| formula | space group | case | theory | result |
|---|---|---|---|---|
| HgPt2S2Se2 | P2/m | carriers: electrons | HSE06 with spin-orbit coupling where it matters, at 300 K | m*_DOS,e (HSE06) 2.18 mₑ |
| AlSiS | R-3m | - | HSE06 with spin-orbit coupling where it matters, at 300 K | m*_DOS,e (HSE06) 1.69 mₑ |
| HgLi2Te2 | Fdd2 | carriers: both | HSE06 with spin-orbit coupling where it matters, at 300 K | m*_DOS,e (HSE06) 0.24 mₑ; hole density-of-states effective mass (HSE06) 1.27 mₑ |